Compound & Space group & Method & Result \\
\hline
TlMn(BO$_3$)$_2$ & P$\bar{1}$, no. 2 & r²SCAN+U & antiferromagnetic-to-paramagnetic transition temperature 27 K; magnetic transition temperature from mean-field theory (MFT) 45 K; Curie–Weiss temperature 3.5 K; bandwidth of the spin-wave dispersion 9.2 meV; max. magnon speed 2.5 km/s; lowest magnon velocity 0.65 km/s \\
C28H22Cl2N4O8Re2 & P-1 & r²SCAN+rVV10 & m$_e$* (DOS) 11 m_e; effective density of states in the conduction band at 300 K 9.8e+20 cm⁻³; energy distance from the lowest conduction band to the next 0.03 eV; density of states effective mass of holes 16 m_e; hole effective density of states (Nv) at 300 K 1.6e+21 cm⁻³; energy separation between the two highest valence bands 0.03 eV \\